DFT results

| Compound | Space group | Method | Result |
|---|---|---|---|
| AlSiTe3 | R-3 | r2SCAN meta-GGA | computed Kane energy of the transition across the least direct gap 0.16 eV; computed height of the onset of absorption above the band gap 0.24 eV |
| CuZr₂S₄ | No. 227 | anisotropic Eliashberg theory in r2SCAN | superconducting temperature by anisotropic Eliashberg theory in r2SCAN 1.4 K |